Mg6AuIn [P-6m2] by DFT (r2SCAN) → first-neighbor distance r(Mg–Au) 2.98 angstrom, shortest Mg–Mg distance 2.98 angstrom, first-neighbor distance r(Mg–In) 3.03 angstrom
Ga4Ni [Im-3m] by DFT (r2SCAN) → first-neighbor distance r(Ni–Ga) 2.39 angstrom